First-principles data

monoclinic UCdNa2Se4 (space group P2/m) by r2SCAN+rVV10 -> site moments (U) 2.00 μB
MnNi2Pt9 (space group P4/mmm) by DFT (r2SCAN) -> site moments (Mn) 4.05 μB, site moments (Ni) 1.02 μB
monoclinic TiCeCsS4 (space group P21/m) by r2SCAN+rVV10 -> site moments (Ce) 0.97 μB
monoclinic Pu3PdCs2O12 (space group C2/m) by DFT (r2SCAN) -> site moments (Pd) 0.41 μB
tetragonal CrGaCuO4 (space group P4122) by r2SCAN+U -> site moments (Cu) -0.63 μB, site moments (Cr) 2.39 μB
tetragonal Pt2FeCr (space group I-4m2) by DFT (r2SCAN) -> site moments (Cr) -3.14 μB, site moments (Fe) 3.32 μB
tetragonal SnNi6Cr (space group P4/mmm) by DFT (r2SCAN) -> site moments (Cr) 2.36 μB
monoclinic CoCe2K2O6 (space group C2/m) by r2SCAN+U -> site moments (Co) 2.56 μB
cubic Sn2Sc6N (space group Fm-3m) by DFT (r2SCAN) -> site moments (Sc) 0.34 μB, site moments (Sn) -0.08 μB, site moments (N) -0.06 μB
rhombohedral Sc3MnSe6 (space group R3) by DFT (r2SCAN) -> site moments (Mn) 4.01 μB
CsNpBS4 (space group P21/m) by DFT (r2SCAN) -> site moments (Np) 2.93 μB
CaInPuBr6 (space group P-31c) by r2SCAN+U -> site moments (Pu) 4.81 μB
orthorhombic U2PdS4 (space group Fdd2) by DFT (r2SCAN) -> site moments (Pd) -0.08 μB, site moments (U) 1.94 μB
tetragonal ZnCeAsO (space group P4/nmm) by DFT (r2SCAN) -> site moments (Ce) 0.92 μB
NaMn3I8 (space group R-3m) by r2SCAN+U+rVV10 -> site moments (Mn) 4.56 μB
Zr5Co6Zn (space group Immm) by DFT (r2SCAN) -> site moments (Zn) -0.04 μB
tetragonal Bi4Pd15V (space group P4/mmm) by DFT (r2SCAN) -> site moments (V) 1.96 μB
Fe14CoIr (space group Cmmm) by DFT (r2SCAN) -> site moments (Co) 1.95 μB, site moments (Ir) 0.71 μB
CoNi6Al (space group P4/mmm) by DFT (r2SCAN) -> site moments (Co) 2.10 μB, site moments (Al) -0.04 μB
rhombohedral IrCdF6 (space group R-3) by DFT (r2SCAN) -> site moments (Ir) 0.52 μB, site moments (F) 0.04 μB
monoclinic VBaLiF6 (space group C2) by r2SCAN+U -> site moments (V) 1.54 μB
skutterudite Os4EuSb12 by r2SCAN+rVV10 -> site moments (Eu) 6.85 μB, site moments (Os) -0.13 μB
PaRu2Au (space group P4/mmm) by DFT (r2SCAN) -> site moments (Pa) -0.09 μB, site moments (Ru) 0.30 μB, site moments (Au) 0.04 μB
rhombohedral Co8HfY3 (space group R3m) by DFT (r2SCAN) -> site moments (Hf) -0.39 μB